Calculations on an isolated sheet of VSnSe$_{2}$S$_{2}$ with MACE-MPA-0 (machine-learned potential) (remark: doubtful: the cell and its end members may not have kept one structure) yield an energy of mixing from VSnSe4 and VSnS4 as such sheets of -2.708 meV/atom.